Within r²SCAN, SrMn2P2 in I4/mmm, No. 139 is found to have a heat of formation of -1.00 eV/atom.